Simulation summary

* Rb2Sn2S5 [Cmcm]: r2SCAN+rVV10 volume 33.0 Å³/atom
* Rb6OSe2 [P-3, no. 147]: HSE06+D3 computed bandgap energy 2.84 eV
* TlHF2 [I4/mcm]: r2SCAN net spin moment 0.00 Bohr magnetons per atom
* WCu2Te4 [I-42m, no. 121]: r2SCAN+rVV10 calculated density 7.01 g/cm^3, signed distance to the hull of all other phases (positive above) 34 meV/atom, cohesive energy per atom 3.87 eV atom⁻¹
* SnBrF [Cmce, no. 64]: r2SCAN, of the electrons alone, at long wavelengths birefringence δ 0.243, real part of the refractive index 2.172
* BaAg2S2 [P-3m1], element: Ba: r2SCAN+rVV10, harmonic lowest Γ-point optical phonon wavenumber from vdW-corrected r2SCAN (negative values denote imaginary modes) 54 cm^-1, r2SCAN wavenumber of the highest optical mode at Γ excluding the non-analytical term 261 cm^-1, r2SCAN frequency of the softest cell-doubling mode (imaginary shown as negative) 22 cm^-1, most negative vibrational frequency with the r2SCAN meta-GGA (0 if all frequencies are real) 0 cm^-1, upper limit of the r2SCAN phonon spectrum 272 cm^-1, ⟨ωph⟩ (r2SCAN) 129 cm^-1
* Al3Cr8B6 [Cmmm, no. 65]: r2SCAN (remark: the magnetic order is undecided) net spin moment 0.05 Bohr magnetons per atom
* Rh2Sb [Pnma, no. 62]: r2SCAN calculated density 11.28 g/cm^3, cohesive energy per atom 4.85 eV atom⁻¹, DOS at the Fermi level 0.62 per eV per atom
* ordered Mg0.25Hg0.5Zn0.25S [I-42m, no. 121]: r2SCAN computed bandgap energy 1.23 eV
* LiTl2LaCl6 [Fm-3m]: r2SCAN high-frequency dielectric constant ε∞ 3.44
* Rh6CaSi3B [P-6m2, no. 187]: linear response in PBEsol λe-ph 0.30
* ScAsTe [P4/nmm, no. 129]: PBEsol electrical resistivity at 300 K 30.4 uOhm cm
* PdLiH3 [Pm-3m, no. 221]: PBE heat of formation -0.28 eV atom⁻¹
* W2KO6 [Fm-3m, no. 225]: PBEsol, Reuss's bound at 300 K PBEsol-calculated K_Reuss at 300 K 228 GPa
* monoclinic iron germanide: r2SCAN √⟨v_F²⟩ 4.96 10⁵ m/s, squared plasma energy (ħω_p)² of the majority spin channel less that of the minority channel 8.1 eV²
* AlMgLi5Si [R3m, no. 160]: r2SCAN heat of formation -0.16 eV atom⁻¹